We ran r2SCAN on the Ga_Zn^0 defect in intermetallic Ca6ZnGa (I4/mmm) (32-atom supercell, elemental reference states) and found that its formation energy E_f is -0.5 eV.
We ran r2SCAN+rVV10 on the In_Ga^0 defect (site 1 of 5) in a sheet of InGa5TeSe5 (36-atom supercell, elemental reference states) and found that its formation energy E_f is 0.2 eV.
We ran SevenNet-0 (machine-learned potential) on the Pt_Ga^0 defect (5-fold site) in lanthanum platinum gallium silicide (La2Pt4Ga3Si) (P-4m2) (30-atom supercell, elemental reference states) and found that its formation energy E_f is 0.7 eV.
When a neutral Ge-on-Si antisite (next to 1 Ge, 1 Mo, 4 Si and 4 W) in WMo3Ge5Si3 (P4mm) (48-atom cell, from the pure elements) is calculated with r2SCAN+SOC (remark: doubtful: it includes the strain energy of another functional's geometry), the formation energy E_f is 0.7 eV.
When the Pt_Cm^0 defect in CmPt2 (Fd-3m) (curium-rich environment, 24 atoms per supercell) is calculated with LDA, the formation energy E_f is 3.6 eV.
When the V_Sn^0 defect in lead tin bromide (Pb2SnBr6) (R-3m) (36-atom supercell, elemental reference states) is calculated with r2SCAN (remark: doubtful: it includes the strain energy of another functional's geometry), the formation energy E_f is 1.4 eV.
When a neutral Ga vacancy (site 4 of 5) in Ga5Al2Sb7 (R3m) (42-atom cell, from the pure elements) is calculated with HSE06 (remark: doubtful: it includes the strain energy of another functional's geometry), the formation energy E_f is 3.0 eV.
When the V_Ge^0 defect (next to 4 Ge, 5 Pd and 1 Zr) in ZrPd3Ge3Si (Pm) (32-atom supercell, elemental reference states) is calculated with HSE06 (remark: doubtful: it includes the strain energy of another functional's geometry), the formation energy E_f is 0.6 eV.
We ran MACE-MPA-0 (machine-learned potential) on the Bi_i^0 defect in Sc5SbBi4 (Immm) (30-atom supercell, elemental reference states) and found that its formation energy E_f is 3.2 eV.
We ran PBEsol on the Hf_Ca^0 defect in calcium hafnium platinum phosphide (Ca2HfPt7P3) (I-4m2) (26-atom supercell, elemental reference states) and found that its formation energy E_f is 1.3 eV.
We ran PET-MAD-S 1.6 (machine-learned potential) on the V_Ca^0 defect in calcium platinum aluminum silicide (Ca2Pt4Al3Si) (P-4m2) (30-atom supercell, elemental reference states) and found that its formation energy E_f is 3.4 eV.
When a neutral Ba interstitial in BaB6 (Pm-3m) (56-atom cell, Ba-rich) is calculated with HSE06 (remark: doubtful: it includes the strain energy of another functional's geometry), the formation energy E_f is 9.8 eV.
We ran PBEsol on a neutral H interstitial in HfCuGaAl (Pmmm) (32-atom cell, from the pure elements) and found that its formation energy E_f is 0.0 eV.
We ran PBEsol on a neutral Ta-on-Pt antisite (site 4 of 4) in Y2TaPt9 (P4/mmm) (24-atom cell, from the pure elements) and found that its formation energy E_f is 1.5 eV.
When the Mg_Au^0 defect in intermetallic BaMgAuAg (R3m) (32-atom supercell, elemental reference states) is calculated with rMS-RPBEl (remark: doubtful: it includes the strain energy of another functional's geometry), the formation energy E_f is 1.6 eV.
We ran BEEF-vdW on the Zr_I^0 defect (3-fold site) in Zr6BI12 (R-3) (38-atom supercell, elemental reference states) (remark: doubtful: it includes the strain energy of another functional's geometry) and found that its formation energy E_f is 4.8 eV.
When the V_La^0 defect (8-fold site) in intermetallic La3Sn4Bi (I4/mcm) (32-atom supercell, elemental reference states) is calculated with r2SCAN+rVV10 (remark: doubtful: it includes the strain energy of another functional's geometry), the formation energy E_f is 2.8 eV.
When the V_In^0 defect (site 1 of 3) in gold indium tin antimonide (Au4In3Sn2Sb) (P3m1) (30-atom supercell, elemental reference states) is calculated with optB88-vdW (remark: doubtful: it includes the strain energy of another functional's geometry), the formation energy E_f is 0.6 eV.
When a neutral O interstitial in Ga7Al3 (P-1) (30-atom cell, Ga-rich) is calculated with vdW-DF2 (remark: doubtful: it includes the strain energy of another functional's geometry), the formation energy E_f is -3.0 eV.
When the Al_Cu^0 defect (next to 3 Ag and 9 Cu) in intermetallic Ag3Cu2Al3 (P3m1) (32-atom supercell, elemental reference states) is calculated with AM05 (remark: doubtful: it includes the strain energy of another functional's geometry), the formation energy E_f is -0.9 eV.
When the Se_S^0 defect (site 1 of 2) in Zn7S4Se3 (R3) (28-atom supercell, elemental reference states) is calculated with LDA (remark: doubtful: it includes the strain energy of another functional's geometry), the formation energy E_f is 0.3 eV.
We ran SG4 on the V_Hg^0 defect (next to 1 S and 3 Te) in Hg2Zn4STe5 (Cm) (36-atom supercell, elemental reference states) (remark: doubtful: it includes the strain energy of another functional's geometry) and found that its formation energy E_f is 1.7 eV.
We ran rVV10 on a neutral Se vacancy (site 5 of 8) in ZrSn4S2Se8 (P1) (30-atom cell, from the pure elements) and found that its formation energy E_f is 1.5 eV.
When the H_i^0 defect in titanium phosphide (Ti5P3) (P6_3/mcm) (32-atom supercell, P-rich conditions) is calculated with WC (remark: doubtful: it includes the strain energy of another functional's geometry), the formation energy E_f is -0.6 eV.
When the Cu_Ga^0 defect (site 1 of 2) in copper gallium telluride (CuGa5Te8) (P-42m) (28-atom supercell, elemental reference states) is calculated with r2SCAN, the formation energy E_f is 0.9 eV.
When the Se_i^0 defect in Y4GeBiSe2 (P2/m) (32-atom supercell, elemental reference states) is calculated with PBEsol, the formation energy E_f is 0.7 eV.
We ran r2SCAN on the V_Ti^0 defect in hafnium titanium silicide (HfTi2Si2) (P4/mbm) (30-atom supercell, elemental reference states) and found that its formation energy E_f is 3.8 eV.
When a neutral Co vacancy in ScCoP (Pnma) (24-atom cell, from the pure elements) is calculated with MACE-MPA-0 (machine-learned potential), the formation energy E_f is 1.4 eV.
We ran PET-OMat-S (machine-learned potential) on the H_i^0 defect in ordered Rb1.5K0.5ZnGe (Pm) (32-atom supercell, elemental reference states) and found that its formation energy E_f is 0.2 eV.
When the V_O^0 defect (site 2 of 2) in strontium aluminum niobium oxide (Sr2AlNbO6) (I4/m) (40-atom supercell, elemental reference states) is calculated with r2SCAN (remark: doubtful: it includes the strain energy of another functional's geometry), the formation energy E_f is 7.0 eV.
When the V_W^0 defect in intermetallic WPt2Ni2 (C2/m) (30-atom supercell, elemental reference states) is calculated with r2SCAN+rVV10, the formation energy E_f is 3.3 eV.
We ran BLYP on the Ti_i^0 defect in intermetallic Ti5Co3 (P6_3/mcm) (32-atom supercell, Co-rich conditions) (remark: doubtful: it includes the strain energy of another functional's geometry) and found that its formation energy E_f is 2.8 eV.